Within DFT (r2SCAN), La3Ir2Pt2Ge4 (space group Immm, orthorhombic) is found to have a L* of 70, an a* value of 3, a CIE b* of 0.00 and a colour coordinate C* (CIELAB) of 3.